DFT results

ThReB₄ (Cmmm, No. 65), +2% biaxial strain in the (001) plane, other dimensions held by DFT-r2SCAN → density of electronic states g(E) within roughly 0.4 eV on either side of the Fermi level 0.243 states/eV per atom, energy difference ΔE with respect to the unstrained lattice 16.06 meV per atom, average in-plane stress (tensile positive) 10.98 GPa
MgMn4O8 (R-3m), no spin by DFT-r2SCAN (remark: doubtful) → density of electronic states g(E) within roughly 0.4 eV on either side of the Fermi level 1.202 states/eV per atom
Ti₃Mo₃Co₇ (R3m, No. 160) by DFT (LDA) → density of electronic states g(E) within roughly 0.4 eV on either side of the Fermi level 1.384 states/eV per atom
W₂Mn₃Si (P6₃/mmc, No. 194), -1.2% uniaxial strain along [0001] by SCAN → density of electronic states g(E) within roughly 0.4 eV on either side of the Fermi level 0.715 states/eV per atom, spin polarization near EF 43.13 %, maximum site-projected spin moment 1.692 μB
ZrTiGe2Se8 (Immm) by DFT (LDA) → density of electronic states g(E) within roughly 0.4 eV on either side of the Fermi level 0.473 states/eV per atom
HfNb2TiO8 (Pm), +2.4% uniaxial strain along [100] by DFT-r2SCAN → density of electronic states g(E) within roughly 0.4 eV on either side of the Fermi level 0.425 states/eV per atom, energy difference ΔE with respect to the unstrained lattice 2.796 meV per atom, uniaxial stress (tension positive) 3.566 GPa
BaNi₂GeAs (C2/m, No. 12), C2/m order with 44% unlike pairs by DFT-PBEsol → density of electronic states g(E) within roughly 0.4 eV on either side of the Fermi level 0.624 states/eV per atom
TaMn₂ Laves phase, +0.8% biaxial strain in the (0001) plane by DFT-PBEsol → density of electronic states g(E) within roughly 0.4 eV on either side of the Fermi level 1.434 states/eV per atom, energy difference ΔE with respect to the unstrained lattice 2.159 meV per atom, average in-plane stress (tensile positive) 3.566 GPa
Hf₂ZrTi₃H₆ (Pm, No. 6), +2.4% uniaxial strain along [001] by LDA (VWN) → density of electronic states g(E) within roughly 0.4 eV on either side of the Fermi level 0.629 states/eV per atom
InLiO (C2/m, No. 12), at 4 GPa by SCAN → density of electronic states g(E) within roughly 0.4 eV on either side of the Fermi level 0.116 states/eV per atom
o-ZrRuP, -1% uniaxial strain along [001] by DFT-r2SCAN → density of electronic states g(E) within roughly 0.4 eV on either side of the Fermi level 0.503 states/eV per atom, energy difference ΔE with respect to the unstrained lattice 1.333 meV per atom, uniaxial stress (tension positive) -2.925 GPa
Ag₂W₃O₉ (P3̄m1, No. 164) by DFT-PBE → density of electronic states g(E) within roughly 0.4 eV on either side of the Fermi level 0.180 states/eV per atom
RuCo₂NiSi₈ (Cmmm, No. 65), at 7.5 GPa by DFT-PBE → density of electronic states g(E) within roughly 0.4 eV on either side of the Fermi level 0.310 states/eV per atom
Bi₈Se₃S (P3m1, No. 156) by PBE+D3(BJ) → density of electronic states g(E) within roughly 0.4 eV on either side of the Fermi level 0.407 states/eV per atom
Ga₃N₂Sb (P3m1, No. 156) by DFT-PBEsol → density of electronic states g(E) within roughly 0.4 eV on either side of the Fermi level 0.185 states/eV per atom
MoVS₂Se₂ (P3m1, No. 156) by PBE+D3(BJ) → density of electronic states g(E) within roughly 0.4 eV on either side of the Fermi level 0.318 states/eV per atom, spin polarization near EF -21.75 %, maximum site-projected spin moment 0.762 μB